Calculated properties

With LAK on r2SCAN geometries, we obtain for a Ga atom (bonded to 4 O at 1.85 to 1.90 Å) in amorphous Ga2O3 (undefected host, quenched structure no. 8) (remark: such values missed their lab check; a learned potential made the glass) a ⁷¹Ga quadrupole coupling constant (C_Q) of -10.5 MHz.
Calculations on a Ga atom (bonded to 4 O; 2.66 Å from the defect) at an O vacancy holding two H (charge +2; as one H on metal and a hydroxyl; the missing O was bonded to 1 In, 1 Ga and 1 Zn; nearest metals Ga at 2.1 Å, Zn at 2.2 Å, In at 2.7 Å, Ga at 2.8 Å and Zn at 3.1 Å) in amorphous multicomponent oxide with In, Ga and Zn cations in a mole ratio of 1:4:1 with HSE06 on r2SCAN geometries (remark: such values missed their lab check; a learned potential made the glass) yield a ⁷¹Ga quadrupole coupling constant (C_Q) of 27.3 MHz.
With r²SCAN, we obtain for a Ga atom (bonded to 5 O; 2.33 Å from the defect) at an O vacancy with one H 4.3 Å away (charge +1; as H on metal; the missing O was bonded to 1 In and 2 Ga; the metals nearest to the vacant site are Ga at 1.9 Å, In at 2.0 Å, Ga at 2.3 Å, In at 2.9 Å and Ga at 3.5 Å) in amorphous In-Ga oxide (In:Ga = 1:2) (remark: such values missed their lab check; a learned potential made the glass) a ⁷¹Ga quadrupole coupling constant (C_Q) of 9.9 MHz and a quadrupolar asymmetry parameter ηQ of 0.54.
Calculations on a Ga atom (bonded to 5 O; 3.45 Å from the defect) at an O vacancy holding one H (charge -1; as H on metal; the missing O was bonded to 1 In and 2 Ga; nearest metals In at 1.8 Å, Ga at 2.0 Å, Ga at 2.2 Å, Ga at 3.3 Å and Ga at 3.5 Å) in amorphous oxide of In and Ga in the atomic ratio 1:5 with LAK on r2SCAN geometries (remark: such values missed their lab check; a learned potential made the glass; metals trap two of the electrons, and in HSE06 such forms are almost never as stable as charge +1) yield a ⁷¹Ga quadrupole coupling constant (C_Q) of 15.9 MHz.
Calculations on a Ga atom (bonded to 4 O at 1.78 to 1.87 Å) in amorphous oxide of Ga and Zn in the atomic ratio 2:1 (undefected host, quenched structure no. 8) with LAK on r2SCAN geometries (remark: such values missed their lab check; a learned potential made the glass) yield a ⁷¹Ga quadrupole coupling constant (C_Q) of 14.7 MHz.
Calculations on a Ga atom (bonded to 4 O at 1.82 to 1.92 Å) in amorphous Ga-Zn oxide (Ga:Zn = 5:1) (defect-free, quenched sample 5) with r2SCAN with semicore states (remark: such values missed their lab check; a learned potential made the glass) yield a ⁷¹Ga quadrupole coupling constant (C_Q) of 20.0 MHz.
With LAK on r2SCAN geometries, we obtain for a Ga atom (bonded to 4 O; 2.62 Å from the defect) at interstitial H (charge -1; as a hydroxyl; nearest metals Ga at 2.3 Å, Ga at 2.5 Å, In at 2.6 Å, Ga at 2.6 Å and In at 2.9 Å) in amorphous oxide of In and Ga in the atomic ratio 1:1 (remark: such values missed their lab check; a learned potential made the glass; metals trap two of the electrons, and in HSE06 such forms are almost never as stable as charge +1; includes a lasting rearrangement of the glass) a ⁷¹Ga quadrupole coupling constant (C_Q) of -15.3 MHz.
With HSE06 on r2SCAN geometries, we obtain for a Ga atom (bonded to 4 O; 2.53 Å from the defect) at interstitial H (charge -1; as a hydroxyl; nearest metals Ga at 2.4 Å, Ga at 2.5 Å, Zn at 2.8 Å, Ga at 2.8 Å and Zn at 3.3 Å) in amorphous oxide of Ga and Zn in the atomic ratio 1:2 (remark: such values missed their lab check; a learned potential made the glass; it may ionize in a larger cell; metals trap two of the electrons, and in HSE06 such forms are almost never as stable as charge +1; includes a lasting rearrangement of the glass) a ⁷¹Ga quadrupole coupling constant (C_Q) of -19.9 MHz.
With HSE06 on r2SCAN geometries, we obtain for a Ga atom (bonded to 5 O; 2.40 Å from the defect) at interstitial H (charge -1; as a hydroxyl; nearest metals Ga at 2.4 Å, Ga at 2.5 Å, In at 2.6 Å, Ga at 2.7 Å and In at 2.9 Å) in amorphous multicomponent oxide with In, Ga and Zn cations in a mole ratio of 2:3:1 (remark: such values missed their lab check; a learned potential made the glass; it may ionize in a larger cell; metals trap two of the electrons, and in HSE06 such forms are almost never as stable as charge +1) a ⁷¹Ga quadrupole coupling constant (C_Q) of -22.3 MHz.
Calculations on a Ga atom (bonded to 4 O; 3.28 Å from the defect) at an O vacancy holding one H (charge +1; as H on metal; the missing O was bonded to 2 Ga and 1 Zn; nearest metals Ga at 1.5 Å, Ga at 2.1 Å, Zn at 2.3 Å, Ga at 3.3 Å and Ga at 3.4 Å) in amorphous oxide of Ga and Zn in the atomic ratio 1:1 with LAK on r2SCAN geometries (remark: such values missed their lab check; a learned potential made the glass) yield a ⁷¹Ga quadrupole coupling constant (C_Q) of 19.0 MHz.
With r²SCAN, we obtain for a Ga atom (neighbours O at 1.86, 1.89, 1.98 and 2.07 Å; H at 1.65 Å; nearest metal Zn at 3.01 Å; 1.65 Å from the defect) at an O vacancy with one H 3.3 Å away (charge -1; as H on metal; the missing O was bonded to 2 Ga and 1 Zn; the metals nearest to the vacant site are In at 1.5 Å, Ga at 1.8 Å, Zn at 2.1 Å, In at 3.2 Å and Ga at 3.3 Å) in amorphous In-Ga-Zn oxide (In:Ga:Zn = 1:2:1) (remark: such values missed their lab check; a learned potential made the glass; metals trap two of the electrons, and in HSE06 such forms are almost never as stable as charge +1) a ⁷¹Ga quadrupole coupling constant (C_Q) of -19.5 MHz and a quadrupolar asymmetry parameter ηQ of 0.63.